## YAl3N4 (Cm), Zr on Al's site, an ordered alloy, on the 2a site with 4 N neighbours at a mean 1.95 Å
DD-RSH-CAM results
remark: less sure for a partly filled d or f shell; this method missed its lab check
(+/0) charge transition level above the VBM: 4.01 eV
(+/0) charge transition level below the CBM: 0.26 eV

## disilicon dinitride oxide (Cmc21, #36), Cu substituting for Si
r2SCAN with HSE06 band edges results
remark: less sure for a partly filled d or f shell; an unsure finite-size correction; the host's gap may be too narrow; this method missed its lab check
(2-/3-) charge transition level above the VBM: 5.53 eV
(2-/3-) charge transition level below the CBM: 1.08 eV

## calcium difluoride (Fm-3m, #225), P substituting for Ca
DD-RSH-CAM results
remark: the host's gap may be too wide
(3+/+) charge transition level above the VBM: 7.61 eV
(3+/+) charge transition level below the CBM: 5.73 eV
(+/0) charge transition level above the VBM: 8.54 eV
(+/0) charge transition level below the CBM: 4.80 eV
(0/2-) charge transition level above the VBM: 9.34 eV
(0/2-) charge transition level below the CBM: 4.01 eV

## corundum-type gallium sesquioxide, Gd substituting for Ga
hybrid DFT (HSE06) results
remark: a charge may not be stable; the carriers may be the host's own; the host's gap may be too narrow; 4f levels left out
(2+/+) charge transition level above the VBM: 0.40 eV
(2+/+) charge transition level below the CBM: 4.24 eV

## IGZO (R3m, #160), Ag interstitial defect
hybrid DFT (HSE06) results
remark: a lower state may be missing; less sure for a partly filled d or f shell; a charge may not be stable; the host's gap may be too narrow; this method missed its lab check
(3+/2+) charge transition level above the VBM: 0.12 eV
(3+/2+) charge transition level below the CBM: 2.92 eV

## Cl at the Se site of a free-standing 2H-phase Janus MoSSe monolayer
rev-vdW-DF2 results
remark: such values missed their lab check
(+/0) charge transition level above the VBM: 1.05 eV
(+/0) charge transition level below the CBM: 0.57 eV
position of the +1/0 defect transition level relative to E_vac: -4.81 eV
(0/-) charge transition level above the VBM: 1.85 eV
(0/-) charge transition level below the CBM: -0.24 eV
position of the 0/-1 defect transition level relative to E_vac: -4.01 eV

## free-standing 2H-MoS2 monolayer containing Re_Mo beside V_S
hybrid DFT (HSE06) results
remark: such values missed their lab check
(+/0) charge transition level above the VBM: 0.65 eV
(+/0) charge transition level below the CBM: 1.57 eV
position of the +1/0 defect transition level relative to E_vac: -5.73 eV
(0/-) charge transition level above the VBM: 1.77 eV
(0/-) charge transition level below the CBM: 0.46 eV
position of the 0/-1 defect transition level relative to E_vac: -4.61 eV

## cubic strontium titanium trioxide, Mo interstitial defect
DD-RSH-CAM results
remark: a lower state may be missing; less sure for a partly filled d or f shell; an unsure finite-size correction; this method missed its lab check
(6+/5+) charge transition level above the VBM: 1.84 eV
(6+/5+) charge transition level below the CBM: 2.43 eV

## Cu_i in a-SiOCN:H (11% H), energetically preferred site of each cell, arithmetic mean over cells
PBEsol on r2SCAN geometries results
remark: not checked against measurements; the glass is a bond-switching model
(+/0) charge transition level above the VBM: 2.23 eV
(0/-) charge transition level above the VBM: 2.33 eV

## amorphous indium gallium oxide (In:Ga = 2:1 in atomic ratio) with interstitial oxygen, site geometry at q = 0: peroxide, O(1)–Ga 1.96, 2.23 Å, O(2)–Ga 1.96 Å, O(2)–In 2.28 Å
hybrid DFT (HSE06) results
remark: a learned potential made the glass; not checked against measurements, and a related check on crystals missed; one site in one model
(0/2-) charge transition level above the VBM: 1.70 eV

## diamond cubic elemental silicon (Fd-3m, #227), substitutional Be, most stable geometry for each charge state
DD-r2SCAN results
remark: the spin is unsure
(0/-) charge transition level above the VBM: 0.13 eV
linear pressure coefficient of ε(0/-1) − E_VBM: -4 meV/GPa
pressure dependence of the (0/-1) level depth below EC, d(EC − ET)/dP: -13 meV/GPa
measured: Si (Fd-3m): defect level above the valence band 0.42 eV (for Be, acceptor)

## magnesium monoxide (Fm-3m, #225), In substituting for Mg
DD-RSH-CAM results
remark: a lower state may be missing; the host's gap may be too wide; this method missed its lab check
(+/-) charge transition level above the VBM: 7.39 eV
(+/-) charge transition level below the CBM: 1.14 eV